Simulation summary

r²SCAN+rVV10 predicts that CO2 (P42/mnm, tetragonal) has a shear modulus of 6 GPa and a Young's modulus of 14 GPa. Experimentally, CO2 (solid, Pa-3) has a Young's modulus of 13.12 GPa (80 K).

r2SCAN gives MgW3CN4 (R3m) a shear modulus of 236 GPa and a Young's modulus of 570 GPa.

r²SCAN+U predicts that Ba3Mn2Ta2O12 (Pn-3m, cubic) has a shear modulus of 125 GPa and a Young's modulus of 304 GPa.

r²SCAN+rVV10 gives Tl3GaSb4 (Cm, monoclinic) a shear modulus of 10 GPa and a Young's modulus of 27 GPa.